Formula	Space group	System	Method	Remark	Result
Hf(OiPr)4 adsorbed on α-cristobalite SiO2(101) with 2.4 OSiMe3 and 2.4 OH per nm²	-	intact molecule, surface coverage 0.61 nm^-2	r²SCAN+rVV10	not checked against measurements; one of several forms of this termination; counts from the monomer, though the vapour can be largely dimers	E_ads (negative for stable adsorption) -0.88 eV
B-O₅Ta₂	-	Sr substitutional on Ta	r²SCAN with HSE06 band edges	the host's gap is unsure; the carriers probably lie mostly on the host's atoms	E(+3/+1) - E_VBM 0.66 eV; E_CBM - E(+3/+1) 4.08 eV; E(+1/-1) - E_VBM 1.28 eV; E_CBM - E(+1/-1) 3.46 eV; E(-1/-3) - E_VBM 1.79 eV; E_CBM - E(-1/-3) 2.95 eV
Ge	Fd-3m	ordered alloy formed by replacing 1 out of every 2 Ge atoms with Si, GeSi (F-43m), uncharged cell, pure shear stress on (111) along [11-2], other stresses zero	r2SCAN meta-GGA	-	shear component of the Cauchy stress at an imposed shear strain of 1.4% 0.76 GPa; shear component of the Cauchy stress at an imposed shear strain of 3.5% 1.84 GPa; shear component of the Cauchy stress at an imposed shear strain of 7% 3.49 GPa; shear component of the Cauchy stress at an imposed shear strain of 10.5% 4.88 GPa; shear component of the Cauchy stress at an imposed shear strain of 14% 5.95 GPa; shear component of the Cauchy stress at an imposed shear strain of 17.5% 6.75 GPa
clean Cu(111)	-	H2 adsorbed on a full inhibitor layer of 2,2,6,6-tetramethyl-3,5-heptanedione (enol) (bound by Hthd → C11H19O2* + ½ H2; 1.3 per nm²), 1.48 nm² supercell	r²SCAN+rVV10	-	shift in the slab cell's dipole moment caused by adsorption (positive end towards vacuum counted as positive) 0.01 e Å; ΔΦ_ads -0.01 eV; zero-point vibrational energy correction to E_ads 0.05 eV; entropy change on adsorption (harmonic approximation, 250 °C, 1 bar) -83 J/(mol K)
gas-phase reaction ReCl → Re + Cl	-	-	CCSD(T)//PBE0-D3(BJ)	a ground state's spin is unsure	bond dissociation enthalpy, ΔH_298 284.9 kJ/mol
anatase polymorph of TiO₂ with 1 In and 1 Sb incorporated substitutionally at Ti sites for every 8 formula units	-	energetically preferred among sampled configurations, mechanically free	r²SCAN+rVV10	this method missed its lab check; these methods wrongly put other TiO2 phases below rutile	energy relative to rutile 74.3 meV per formula unit
the reaction CoCp(CO)* → Co(CO)* + (Cp)* on Co(0001)	-	-	r²SCAN+rVV10//rev-vdW-DF2	this method puts whole depositions too far uphill	reaction energy at infinite separation of the adsorbed species 0.37 eV
the reaction Ir(cyclo[CCH2CH2CHCHCH2CH2CH])(MeCp)* → Ir(MeCp)* + cyclo[CCH2CH2CHCHCH2CH2CH]* on Ir(111)	-	-	optB88-vdW//rev-vdW-DF2	the same calculation in rev-vdW-DF2 missed its lab check; only an estimate, as no saddle converged	Ea from the adsorbed reactant 1.72 eV
ZrNiP2	P4/nmm	r2SCAN structure	r²SCAN + Boltzmann transport with a constant relaxation time	this method missed its lab check on Hall coefficients for a constant mean free path; a component's sign depends on the scattering that is assumed; so anisotropic that a polycrystal's value can lie far from the mean	ordinary low-field Hall coefficient RH for B ∥ a at 295 K (negative for electrons) -3.55 ×10⁻¹⁰ m³/C; ordinary Hall coefficient R0 in the low-field limit (T = 295 K, H ∥ c, negative for electrons) -3.58 ×10⁻¹⁰ m³/C; orientation-averaged normal Hall coefficient at 295 K (low field, negative for n-type conduction) -3.56 ×10⁻¹⁰ m³/C
a-In–Ga–Zn–O with cation ratio In:Ga:Zn = 1:4:1	-	In atom (neighbours O at 2.10, 2.10, 2.12, 2.14 and 2.17 Å; nearest metal Ga at 3.26 Å; 4.43 Å from the defect) at an O vacancy (charge +1; the missing O was bonded to 3 Ga and 1 Zn; nearest metals Ga at 1.7 Å, Ga at 2.0 Å, Ga at 2.4 Å, Zn at 2.6 Å and Ga at 3.6 Å)	r2SCAN meta-GGA	a learned potential made the glass; this form is never the stable one in HSE06	s-channel spin population in the atom's projector augmented-wave sphere 0.003 electrons; p-orbital spin population in the atom's PAW sphere 0.001 electrons; spin-up minus spin-down d occupation in the atom's PAW sphere 0.001 electrons
amorphous sp²-BN	-	reaction B-N + H2 → B-H + H-N of one molecule with one B-N bond, one bond selected for low ETS, r = 1.48 Å, CN(attacked B) = 3 N, CN(leaving N) = 3 B, θ(B–N–B) = 102° and 143° relative to the bond	r²SCAN+rVV10	barely checked against measurements; the glass is a bond-switching model; probably about 0.2 eV too low, to judge by coupled cluster on molecules; the highest of 3 saddles; the H passes by way of another atom	transition state energy ETS (referenced to the free gas and pristine glass) 0.19 eV; activation energy relative to the molecule's lowest-energy state next to the bond 0.37 eV
an O vacancy in amorphous Ga-Zn oxide (Ga:Zn = 1:5)	-	150-atom sample no. 6	DD-PBE0	a learned potential made the glass; not checked against measurements; corrected for the glass's own relaxation	effective long-range hopping barrier with the deepest site as energy zero, charge +2 1.31 eV
adsorbed CH₃CCHC(CH₂)O on Mo(110)	-	-	r²SCAN+rVV10//rev-vdW-DF2	the same calculation in rev-vdW-DF2 missed its lab check	ΔE_form with CH₄, H₂O and H₂ gases as the energy reference 2.80 eV
non-crystalline InGaZnO₄	-	O atom (neighbours Ga at 1.85 Å (which has 4 O), Ga at 1.92 Å (5 O), Zn at 1.93 Å (4 O)), melt-quench model no. 4, without defects, 1 eV smearing, energy calibration from the experimental ZnO peak position	r²SCAN with a full core hole	such values missed their lab check; a learned potential made the glass	oxygen K-edge XAS onset (0.25 Mb cross-section threshold) 532.66 eV; centre of gravity of the oxygen K-edge X-ray absorption spectrum over 528–548 eV 538.81 eV; E_peak (O K-edge XAS, peak 1 of 2) 535.1 eV; O K-edge XAS peak position (peak 2 of 2) 541.2 eV
gaseous TeMe2	-	-	PBE0-D3(BJ)	-	d(Te-C), centre to ligand 2.135 Å; q(Te) of the central atom, IAO 0.29 e; Q_Bader of the central Te 0.43 e
hydroxylated (-111) surface of monoclinic ZrO₂, with 4.5 bridging OH groups per nm²	-	bis(ethylcyclopentadienyl)ruthenium adsorbed on a full inhibitor layer of butanal (bound by butanal + H* → C4H9O*; 3.0 per nm²), 1.33 nm² supercell	HSE06-D3(BJ)//r²SCAN+rVV10	not checked against measurements	non-dissociative adsorption energy (negative if bound) -0.75 eV
first intermediate in the aqueous cleavage of the Si-N bond of SiH2(NH2)-NHSiH3 (a cluster model of hydrogen-rich nitride or polysilazane) by water (helped by H3PO4)	-	3 further explicit waters, etchant at 1 mol/L, associative path; at this point: adduct	ωB97M-V/SMD//B3LYP-D4	-	Wiberg bond index (WBI) for the Si-N bond to the departing group 0.80; IAO-derived charge of the silicon center 1.25 e; IAO partial charge of the leaving nitrogen atom -1.18 e; WBI(Si–O, new bond) 0.44
bare W(110)	-	ordered monolayer of the sulfonic acid C4H10O3S (R-SO3H → RSO3* + ½ H2, R = butyl)	r²SCAN+rVV10 on rev-vdW-DF2 geometries	this kind of calculation missed its lab check	coverage Γ of lowest E per molecule (tested at 3.54, 4.04 and 4.72) 4.72 molecules/nm²
a Si dangling bond (backed by three C) near the interface of nitrided SiO2 on the polar faces of 4H-SiC	-	0.7 Å into the 4H-SiC from interface 1, the Si face, (0001), of 4H-SiC against nitrided SiO2, total charge 0, reaction: Si-H + H′2 → Si-H′ + HH′	r2SCAN meta-GGA	one path at one site in one model; the same calculation in HSE06 missed its lab check	forward energy barrier 2.43 eV; reverse activation energy 2.43 eV; total-energy change from initial to final state 0.00 eV
splitting of the silicon model compound Si(OH)₃-SiH₃ at the Si-Si bond by HF in water	-	plus 2 explicit H2O, etchant conc. 1 M, proceeding associatively	ωB97M-V/SMD//B3LYP-D4	this method missed its lab check; the change with temperature is unreliable	Gibbs free energy barrier at 80 °C (largest rise from the reactants or any preceding minimum) 93.1 kJ/mol; per-bond log10 TST rate (rate in s⁻¹) for 1 M etchant at T = 80 °C -0.9
polar orthorhombic (Pca2_1) ZrO₂, Sc on 6.25% of cation sites, compensating O vacancies on 1.56% of O sites, uncompensated O vacancies on 1.56% of O sites	-	unstressed, a single quasi-random Zr₃₀Sc₂O₆₂ supercell, uniform P reversal in which polar and spacer layers trade places	DFT-LDA	the same calculation in r2SCAN+rVV10 missed its lab check; real films switch at far lower fields	forward intrinsic coercive field (maximum-slope estimate from the switching path) 8.3 MV/cm; Ec (intrinsic, max. path slope, backward) 7.7 MV/cm
Si(111), with one Cl on each top Si atom	-	-	HSE06+D3(BJ)//r²SCAN+rVV10	a thin slab's edges, which may be those of its other face	valence band maximum relative to the vacuum level -6.26 eV; conduction band minimum relative to the vacuum level -4.64 eV
monoclinic HfO₂	P2₁/c	Fe substitutional on Hf, charge +1, spin 5/2, about C1 symmetry, nucleus: O with 3 Hf at 2.04 to 2.17 Å, 4.01 Å from the atom with the most spin	HSE06 hybrid DFT	-	p-orbital spin population in the atom's PAW sphere 0.040 electrons
OSG (SiCOH) with one methyl group per Si atom (modeled as Si₂₂C₂₂O₃₃H₆₆)	-	reaction Si-O + HCl → Si-Cl + H-O of one molecule with one Si-O bond, at one 1.64 Å bond picked for a low transition state, with the attacked Si bonded to O at 1.62, O at 1.64, O at 1.65 and C at 1.84 Å, and the leaving O to 2 Si at an angle of 127° to the bond	r²SCAN on r²SCAN+rVV10 geometries	barely checked against measurements; the glass is a bond-switching model; probably about 0.2 eV too low, to judge by coupled cluster on molecules	transition state energy ETS (referenced to the free gas and pristine glass) 1.04 eV; activation energy relative to the molecule's lowest-energy state next to the bond 1.32 eV